Q: What does r2SCAN give for WC-type zirconium monotelluride?
A: The net magnetic moment μ is 0.00 μB per atom.